Calculated properties

## HfTa5C5 (C2/m)
r²SCAN results
interband ε2 (0.5 eV): 55
interband ε2 (0.75 eV): 38
interband ε2 (1 eV): 30
interband ε2 (1.25 eV): 24
interband ε2 (1.5 eV): 22
interband ε2 (2 eV): 18

## V2W6Al (C2/m)
r²SCAN results
interband ε2 (0.5 eV): 84
interband ε2 (0.75 eV): 50
interband ε2 (1 eV): 47
interband ε2 (1.25 eV): 49
interband ε2 (1.5 eV): 38
interband ε2 (2 eV): 30